Simulation summary

DFT (PBE) predicts that Pb<sub>3</sub>S<sub>2</sub>Se [P-3m1, #164] (remark: doubtful) has a CBM effective mass of 0.15 m₀.
DFT (r2SCAN) predicts that In2GaAl3Sb6 [C2] has a CBM effective mass of 0.05 m₀.
PBEsol+D3(BJ) gives an atomically thin sheet of paraguanajuatite (bismuth triselenide) (1-layer slab) a CBM effective mass of 0.11 m₀.
DFT (LDA) predicts that ordered In<sub>0.5</sub>Ga<sub>0.5</sub>S [P6<sub>3</sub>mc, #186] has a CBM effective mass of 0.14 m₀.
DFT (PBEsol) gives Si3GeSn2 [I-4m2] (remark: doubtful: the gap is so narrow that the bands may be inverted) a CBM effective mass of 0.05 m₀.
r2SCAN+D3(BJ) predicts that an atomically thin sheet of 3R-gallium(II) selenide (2-layer) has a CBM effective mass of 0.16 m₀.
RPBE predicts that ScGaIn<sub>2</sub>O<sub>6</sub> [R3, #146] has a CBM effective mass of 0.30 m₀.
PBE+D3(BJ) predicts that Al4B4N4SbAs3 [P-6m2] has a CBM effective mass of 0.22 m₀.
DFT (PBE) gives CuGaSSe [Cc, #9] a CBM effective mass of 0.09 m₀.
DFT (LDA) gives NaLiTa2O6 [R3] a CBM effective mass of 2.36 m₀.
r2SCAN+D3(BJ) gives Ga6Te4SeS [Cm] a CBM effective mass of 0.34 m₀.
DFT (PBEsol) gives Sc<sub>3</sub>InGa<sub>2</sub>N<sub>6</sub> [C2/m, #12] (remark: doubtful) a CBM effective mass of 0.56 m₀.
DFT (PBEsol) gives NaAg<sub>3</sub>Ge<sub>2</sub>S<sub>6</sub> [P1, #1] a CBM effective mass of 0.19 m₀.
DFT (PBE) predicts that Y<sub>3</sub>LuAl<sub>2</sub>O<sub>9</sub> [P31m, #157] has a CBM effective mass of 0.41 m₀.
rVV10 gives ordered Sn<sub>0.75</sub>Si<sub>0.25</sub>O<sub>2</sub> [P2/m, #10] a CBM effective mass of 0.20 m₀.
r2SCAN+D4 gives NaBiSSe [R3m, #160] a CBM effective mass of 0.23 m₀.
DFT (r2SCAN) predicts that an atomically thin sheet of Pt<sub>3</sub>Se<sub>2</sub>S<sub>4</sub> has a CBM effective mass of 0.37 m₀.
revPBE+D3 gives ordered Zn<sub>0.75</sub>Cd<sub>0.25</sub>Se<sub>0.5</sub>S<sub>0.5</sub> [Pm, #6] a CBM effective mass of 0.14 m₀.
DFT (PBE) predicts that In<sub>2</sub>GeSiO<sub>7</sub> [Cm, #8] has a CBM effective mass of 0.29 m₀.
DFT (PBE) predicts that CrGaS<sub>2</sub>Br<sub>2</sub> [Pmm2, #25] (remark: doubtful) has a CBM effective mass of 0.31 m₀.
DFT (r2SCAN) gives CdYO<sub>2</sub>Br [P2<sub>1</sub>/m, #11] a CBM effective mass of 0.43 m₀.
PBE+D3(BJ) gives YInTe<sub>2</sub>Cl<sub>2</sub> [Pc, #7] (remark: doubtful) a CBM effective mass of 1.17 m₀.
DFT (PBE) gives ordered Zn<sub>0.8</sub>Cd<sub>0.2</sub>S<sub>0.6</sub>Se<sub>0.4</sub> [Cm, #8] a CBM effective mass of 0.12 m₀.
DFT (LDA) predicts that Ga<sub>3</sub>Te<sub>2</sub>S [C2/m, #12] has a CBM effective mass of 0.29 m₀.